DFT results

We ran HSE06 hybrid DFT on Ge2N2O (Cmc21) and found that its computed energy gap is 4.53 eV.
When Sr2CuO2I (R-3m) (-2.4% biaxial strain in the (0001) plane) is calculated with GW (G₀W₀@r²SCAN), the computed energy gap is 3.85 eV.
When BaSr2S3 (C2/c) is calculated with GGA-PBEsol, the computed energy gap is 2.17 eV.
We ran HSE06 hybrid DFT on Ti3Pd5 (P4/mmm) (at 20 GPa) and found that its computed energy gap is 0.00 eV.
When Ti5Mo4 (P-3m1) (+2.4% biaxial strain in the (10-10) plane, other dimensions held) is calculated with HSE06 hybrid DFT, the computed energy gap is 0.00 eV.
We ran evGW@r²SCAN on C12H14Cl2N2O8 (P-1) and found that its computed energy gap is 7.16 eV.
We ran HSE06+D3(BJ) on BiSe2 (C2/m) (+0.75% biaxial strain in the (001) plane) and found that its computed energy gap is 1.26 eV.
We ran r2SCAN meta-GGA on Zn5HgSe3Te3 (P3m1) and found that its computed energy gap is 0.78 eV.